First-principles data

DFT-r2SCAN gives C at a vacancy of Au near Au on Al's site in AuAl (P21/m) (replacing one 2e Al atom whose nearest neighbor is Au at 2.59 Å, cell with β = 92°) (remark: may depend on the cell's size) a distance from the C defect atom to the nearest Au site of the perfect lattice of 1.01 Å. DFT-r2SCAN gives an O atom (bonded to 1 In and 2 Ga; 3.40 Å from the defect) at an O vacancy (charge 0; the missing O was bonded to 3 In; nearest metals In at 1.9 Å, In at 2.0 Å, In at 2.6 Å, Ga at 2.7 Å and Ga at 3.2 Å) in amorphous In-Ga-Zn oxide (In:Ga:Zn = 2:1:3) (remark: not checked against measurements; a learned potential made the glass; with the core hole its sign may differ) an initial-state O 1s binding-energy shift (relative to its element's mean in the defect-free film) of -0.07 eV and an initial-state O 1s binding-energy shift (relative to the same atom without the defect) of 0.04 eV. optB88-vdW//rev-vdW-DF2 gives the reaction MoH2(EtCp)2* → MoH2(cyclo[C(CHCH3)CHCHCHCH])(EtCp)* + H* on Mo(110) precovered with 9.1 O per nm² (1.75 nm² cell) (remark: the same calculation in rev-vdW-DF2 missed its lab check on clean surfaces' barriers; an adsorbate's ring lies on the surface, and has nearly left its metal) an activation barrier from the adsorbed reactant of 0.41 eV. HSE06 on r²SCAN geometries gives amorphous SrTiO3 with one added Ru atom (averaged over the lowest-energy site in each cell) (remark: not checked against measurements; a learned potential made the glass) a transition level above valence band (+4/+3) of 1.42 eV, a transition level above valence band (+3/+2) of 2.35 eV, a transition level above valence band (+2/+1) of 2.86 eV and a transition level above valence band (+1/0) of 3.32 eV. harmonic transition-state theory on rev-vdW-DF2 predicts that CHCCH(ads) → CHC(ads) + CH(ads) on Rh(100) (remark: this method missed its lab check on barriers) has a log10 of the forward rate constant in s⁻¹ (200 °C) of 4.3, a log10 of the forward rate constant in s⁻¹ (300 °C) of 5.8, a log10 of the forward rate constant in s⁻¹ (400 °C) of 6.9 and a log10 of the backward rate constant in s⁻¹ (300 °C, per site at unit coverages) of -1.3. binary-encounter-Bethe (BEB) theory on G0W0 levels//ωB97X-D3(BJ) gives gaseous pyridine (remark: not checked against measurements) a total electron-impact ionization cross section at 70 eV of 13.2 Å², a total electron-impact ionization cross section at 100 eV of 12.9 Å², a total electron-impact ionization cross section at 200 eV of 10.3 Å², a total electron-impact ionization cross section at 500 eV of 6.07 Å² and a total electron-impact ionization cross section at 1000 eV of 3.68 Å². PBEsol ΔSCF on HSE06 geometries predicts that an Al atom (bonded to 4 O at 1.76 to 1.86 Å and 1 F at 1.91 Å; bonded to the added F; 0.2 Å into the amorphous InGaZnO4 from the interface) at an O vacancy with added F (charge +1; 0.7 Å into the amorphous Al2O3 from the interface) in a stack of amorphous Al2O3 on an amorphous InGaZnO4 substrate (remark: atoms' shifts narrowly missed their lab check; one small model of the interface; includes a wider rearrangement of the stack; the frozen core made Al's shifts 12% off in test molecules; the band offset between the layers probably has the wrong sign) has a core-level Al 2p binding-energy shift (relative to the mean line inside the amorphous Al2O3 without the defect) of 0.00 eV, an initial-state part of the Al 2p shift (relative to the mean line inside the amorphous Al2O3 without the defect) of 0.13 eV and a final-state (screening) part of the Al 2p shift (relative to the mean line inside the amorphous Al2O3 without the defect) of -0.13 eV. PBEsol on HSE06 geometries predicts that N on O's site next to interstitial Cu in alpha-Al2O3 (R-3c) (charge +2, spin 1, about C1 symmetry, nucleus: O with 4 Al at 1.90 to 2.08 Å and 1 Cu at 2.01 Å, 2.01 Å from the atom with the most spin) has an isotropic ¹⁷O hyperfine coupling a of -9.01 MHz, an axial ¹⁷O hyperfine coupling b (A∥ = a + 2b) of -5.60 MHz, a quadrupole coupling eQVzz/h of ¹⁷O of 2.06 MHz and a net spin on the atom (in its Voronoi cell) of 0.058 electrons. DFT-r2SCAN predicts that an O atom (bonded to 1 In and 2 Ga; 2.98 Å from the defect) at interstitial H (charge -1; as H on metal; nearest metals Ga at 1.7 Å, Ga at 1.9 Å, In at 3.3 Å, Ga at 3.4 Å and Ga at 3.4 Å) in non-crystalline In-Ga oxide of metal composition In:Ga = 1:2 (remark: such values missed their lab check; a learned potential made the glass; usually not the lowest form at this charge) has a quadrupole coupling C_Q of ¹⁷O of -3.81 MHz and a field-gradient asymmetry η of 0.80. RPBE gives diffusion of the pair of substitutional S and a vacancy on Si sites along the coincidence interface of tetragonal MoSi2(110) with Ti-terminated TiN(111) (4:9 coincidence cell, rotation angle 0.1°, TiN strained by 0.9% and 0.6%) (remark: the same calculation in r2SCAN missed its lab check; an idealized interface) a segregation energy from the same defect in bulk MoSi2 (negative if bound) of -1.78 eV. LAK on r²SCAN geometries predicts that a Ga atom (bonded to 4 O at 1.84 to 1.94 Å) in non-crystalline In-Ga oxide of metal composition In:Ga = 1:1 (defect-free, melt-quenched sample 7) (remark: such values missed their lab check; a learned potential made the glass; the sign means little, as η is near 1) has a quadrupole coupling C_Q of ⁷¹Ga of 22.3 MHz. PBEsol on r²SCAN geometries gives an extra Ti atom in hydrogenated amorphous silicon carbonitride (SiCN:H) with 21% H (charge +1, Fermi level at mid-gap, mean over cells' lowest sites) (remark: not checked against measurements; the glass is a bond-switching model; the guest binds to a flaw of the glass in some cells) a solution energy (against bulk Ti) of -1.30 eV and a solution energy (against a free Ti atom) of -7.12 eV. r²SCAN molecular dynamics predicts that one impact of a neutral 25 eV Cl atom on free sheet of graphene (incident along the normal, on a line that passes 1.10 Å from C at the top and 1.11 Å from C at the top, slab at 0 K) (remark: one trajectory, not a mean) has a greatest depth of the Cl (below the host's highest atom, negative above it) of -0.49 Å, a closest approach of the projectile to any C atom of 1.51 Å and a greatest recoil energy of any of the slab's C atoms of 2.42 eV. r²SCAN on HSE06 geometries gives a N–Si defect pair (N_Ge–Si_Ge) in diamond-cubic Ge (Fd-3m, cubic) (at the measured lattice, charge 0, spin 1/2, about Cs symmetry, nucleus: Ge with 4 Ge at 2.44 to 2.45 Å, 2.44 Å from the atom with the most spin) (remark: the isotropic part lacks core polarization) an isotropic ⁷³Ge hyperfine coupling a of -5.39 MHz and an axial ⁷³Ge hyperfine coupling b (A∥ = a + 2b) of -1.70 MHz. DFT-HSE06 predicts that a Cu–Mg defect pair (Cu_Zn–Mg_Zn) in B4 ZnO (charge +1, spin 1, about C1 symmetry, nucleus: O with 1 Cu at 1.89 Å and 3 Zn at 2.03 to 2.04 Å, 1.89 Å from the atom with the most spin) has an isotropic ¹⁷O hyperfine coupling a of -26.1 MHz, an axial ¹⁷O hyperfine coupling b (A∥ = a + 2b) of -20.5 MHz, a quadrupole coupling eQVzz/h of ¹⁷O of -5.29 MHz, a field-gradient asymmetry η of 0.12, a net spin on the atom (in its Voronoi cell) of 0.271 electrons and a net s spin on the atom (in its PAW sphere) of 0.008 electrons. r²SCAN+rVV10 predicts that the reaction Si-C + HCl → Si-Cl + H-C of one molecule with one Si-C bond in amorphous SiOCN with 11% H (modelled as Si40O40N18C10H14) (at one 1.98 Å bond picked for a low product, with the attacked Si bonded to 2 O, 1 N and 1 C, and the leaving C to 2 H and 2 Si at angles of 97°, 109° and 140° to the bond) (remark: barely checked against measurements; the glass is a bond-switching model; other bonds change too; probably about 0.2 eV too low, to judge by coupled cluster on molecules) has a transition-state energy (relative to the free gas and the empty glass) of 1.26 eV and an activation barrier (from the molecule's lowest state beside the bond) of 1.83 eV.